First-principles data

r2SCAN predicts that an As vacancy near the interface of Al2O3 on As-terminated GaAs(001) (0.7 Å into the GaAs from interface 1, the upper As-terminated (001) face of GaAs against Al2O3) (remark: one site in one model; includes a wider rearrangement of the stack; the defect moves or rebonds away from this site; the same calculation in HSE06 missed its lab check) has a 0/-1 trap level above the GaAs valence band edge of 0.16 eV.
r2SCAN predicts that an interfacial As dangling bond backed by three Ga, with H added, in HfO<sub>2</sub>/GaAs(110) (lower GaAs (110) face against HfO<sub>2</sub>, interface 2, 1.1 Å into GaAs) (remark: one site in one model; one charge is only metastable; a lower structure may be missing; the passivant doesn't stay bonded at the defect; the defect moves or rebonds away from this site; its depth differs with its charge; the same calculation in HSE06 missed its lab check) has a 0/-1 trap level above the GaAs valence band edge of 1.23 eV.